Simulation summary

* MgZnSnSiO6 (R3): DFT-LDA (remark: doubtful: it includes the strain energy of another functional's geometry) mixing energy relative to Zn2SnSiO6 and Mg2SnSiO6 in the R3 structure -4.753 meV per atom